First-principles data

According to DFT-PBEsol, BaAsPN4 in #9 has a heat of formation of -0.49 eV/atom. At the SCAN level, TaHfInC in #164 shows a heat of formation of -0.64 eV/atom.